Simulation summary

GaAl3As2PBi in #8 by GFN1-xTB (tight binding) => S-wave velocity of the polycrystalline material 2.202 km s⁻¹, elastic-constant Debye temperature TD 249.8 K
KAuCdSe2 in #2, K-site Ca (CaK), substitution level 1/6 by GGA-PBEsol => cell parameter a 5.230 Å, unit-cell parameter b 7.131 Å, c lattice constant 7.520 Å, average distance from the dopant site to its 6 nearest neighbors 3.083 Å, ΔV_atom/V_atom -3.494 %
Ti4AuGaC2 in #187 by MACE-MPA-0 (machine-learned potential) => softest optical mode frequency at q = 0 (negative if unstable) 60.87 cm-1
V2CrMn in #225 by r²SCAN => cell parameter a 5.749 Å, crystal density 7.300 g/cc, mean distance to the closest neighbouring atom 2.489 Å, minimum distance between any two atoms 2.489 Å
YbNi2B2C in #139, Ni-site Fe (FeNi), 10% Fe-doped by r²SCAN (remark: doubtful: the average over energy may be far from the value at the Fermi level itself, and can even change the other way) => mean density of states in a window of roughly ±0.4 eV centred on EF 1.671 states/eV per atom
LiAuP2(010) slab in #12, film thickness 4.8 Å by GGA-PBEsol => VBM depth below vacuum 4.6 eV
HfTiNbTe6 in #8 by r²SCAN+D3(BJ) => mean density of states in a window of roughly ±0.4 eV centred on EF 0.502 states/eV per atom, modulus of rigidity (Hill average) 16.42 GPa, Hill Young's modulus EH 41.51 GPa, mixing energy relative to Hf2NbTe6 and Ti2NbTe6 in the C2/m structure 3.872 meV per atom, ν (Hill average) 0.264
Bi2AsS(11-20) slab in #166, film thickness 6.0 Å by r²SCAN+SOC (remark: doubtful) => mean density of states in a window of roughly ±0.2 eV centred on EF 0.393 states/eV per atom
Ge6SnSe8 in #148, 2D sheet, 1L by HSE => calculated lowest direct band-gap energy E_dir 1.525 eV
Ge4Sn3Si3C6 in #8 by PBEsol+D3(BJ) => mean density of states in a window of roughly ±0.4 eV centred on EF 0.108 states/eV per atom
CrB-type YGe(110) slab, film thickness 7.9 Å by mBEEF => mean density of states in a window of roughly ±0.2 eV centred on EF 0.809 states/eV per atom
PbClI in #156, 2D sheet, number of layers: 3 by HSE => calculated lowest direct band-gap energy E_dir 3.489 eV
CaO(10-10) slab in #194, film thickness 10.3 Å by HSE => calculated Eg 3.7 eV; vs measured: bulk CaO (Fm-3m): band gap = 7.0 eV
NbWS2Se2 in #12, 2D sheet, 1L by mTASK (remark: doubtful) => electron work function 5.6 eV
Sr2Ca6Si3Ge in #6 by DFT-LDA (remark: doubtful: it includes the strain energy of another functional's geometry) => mixing energy relative to SrCa3Ge2 and SrCa3Si2 in the Pmc21 structure -0.322 meV per atom
In7GaSe6S2 in P3m1 by DFT-LDA => calculated largest energy gap near the Fermi level 0.282 eV, calculated gap between the highest occupied and lowest unoccupied levels 0.282 eV
TiPd8(001) slab in #139, film thickness 7.7 Å by BLYP (remark: doubtful: it includes the strain energy of another functional's geometry) => surface energy σ 1.1 J m⁻²
Pb5SnS5Se in P3m1, Bi substituting for Sn, 1 in 4 by GGA-PBEsol (remark: doubtful) => ΔE_sub 0.3 eV
W6Ni7(10-11) slab in #166, film thickness 8.0 Å by vdW-DF3-opt1 => electron work function 4.8 eV
Rb2TeBr2Cl2I2 in #12 by r²SCAN => crystal density 3.849 g/cc, mean distance to the closest neighbouring atom 2.875 Å, cell parameter a 10.63 Å, unit-cell parameter b 11.29 Å, c lattice constant 7.685 Å, cell angle beta (conventional cell) 132.9 °
SrAuP in Immm by PET-OMat-S (machine-learned potential) => K0 65 GPa
SiTe2, neutral Si vacancy in a sheet, 24-atom cell by mBEEF => VBM depth below vacuum 5.4 eV
MgSbSe2I(010) slab in #12, film thickness 6.1 Å by EV93 => conduction band minimum below the vacuum level 4.1 eV
OsAl in Pm-3m, (110) surface, 8.5 Å film by HSE => electron work function 4.9 eV
V5Co(010) slab in #65, film thickness 18.3 Å by GGA-PBEsol => mean density of states in a window of roughly ±0.2 eV centred on EF 1.207 states/eV per atom
Rh2Pt in #164 by optB86b-vdW => mean density of states in a window of roughly ±0.2 eV centred on EF 1.616 states/eV per atom, average Fermi velocity 4.077 10⁵ m/s
Sc2S2Se(100) slab in #71, film thickness 3.7 Å by GAM => calculated Eg 1.5 eV
VPd2NiGe2(100) slab in #11, film thickness 6.2 Å by r²SCAN => mean density of states in a window of roughly ±0.2 eV centred on EF 0.715 states/eV per atom
Cu2C3S3 in P-1, Sb substituting for C (site 1 of 3), 1 in 12 by r²SCAN+SOC => mean density of states in a window of roughly ±0.4 eV centred on EF 0.268 states/eV per atom
Ga7N3As4 in #146 by PET-OMAD-S (machine-learned potential) => K0 98 GPa
MgAg8In2 in #12 by r²SCAN => cell parameter a 15.12 Å, unit-cell parameter b 4.120 Å, c lattice constant 6.710 Å, crystal density 9.246 g/cc, mean distance to the closest neighbouring atom 2.886 Å, cell angle beta (conventional cell) 106.3 °
Ba2YS3 in #12 by r²SCAN+rVV10+SOC (remark: doubtful: it includes the strain energy of another functional's geometry) => formation energy -2.4 eV atom⁻¹